Simulation summary

* RbCo2Ni2As2 (space group R-3m): r2SCAN total magnetic moment per atom 0.00 Bohr magnetons per atom